Simulation summary

compound; space group; case; method; remark; result
tetragonal intermetallic CrRh2Pb; I4/mmm, #139; -; LDA (VWN); -; "density of electronic states g(E) within roughly 0.4 eV on either side of the Fermi level 0.702 states/eV per atom; largest single-site spin moment (m_max) 2.839 Bohr magnetons"
trigonal Mo3 S6 Te2 Ti1; P3m1, #156; on the lattice of ZrMo3S6Te2; rMS-RPBEl; -; density of electronic states g(E) within roughly 0.4 eV on either side of the Fermi level 0.229 states/eV per atom
hexagonal Bi1 P2 Sc3; P63/mmc, #194; -; rSCAN; doubtful: the average over energy may be far from the value at the Fermi level itself, and can even change the other way; density of electronic states g(E) within roughly 0.4 eV on either side of the Fermi level 0.366 states/eV per atom
tetragonal intermetallic ZrPt2Ga; P42/mmc, #131; -; MS1; -; density of electronic states g(E) within roughly 0.4 eV on either side of the Fermi level 0.514 states/eV per atom
Ti7W5; Cmmm; -1.5% biaxial strain in the (001) plane; GGA-PBEsol; -; "density of electronic states g(E) within roughly 0.4 eV on either side of the Fermi level 1.369 states/eV per atom; strain-induced change in total energy 6.901 meV per atom; average of the two in-plane principal stresses (tension taken as positive) -4.231 GPa"
cubic manganese mercury selenide (MnHg3Se4); P-43m, #215; no spin; MS-PBEl; -; "density of electronic states g(E) within roughly 0.4 eV on either side of the Fermi level 0.470 states/eV per atom; E − E_FM (FM-initialized reference) 2185 meV per Mn atom"
triclinic C6H12AgN2O8; P-1, #2; +2.4% biaxial strain in the (001) plane, other dimensions held; r2SCAN+D3(BJ); -; "density of electronic states g(E) within roughly 0.4 eV on either side of the Fermi level 0.097 states/eV per atom; strain-induced change in total energy 1.428 meV per atom; average of the two in-plane principal stresses (tension taken as positive) 1.010 GPa"
triclinic Ag1 C2 F6 O6 Se2; P-1, #2; on the lattice of AgC2S2O6F6; rev-vdW-DF2; -; density of electronic states g(E) within roughly 0.4 eV on either side of the Fermi level 0.165 states/eV per atom